DFT results

Task: estimate the r2SCAN result for a (001) slab of monoclinic Zn2MoO4(TeO3) (P2_1, #4) (terminated by ZnO over O, from the bulk band edges).
Answer: ionization energy 7.50 eV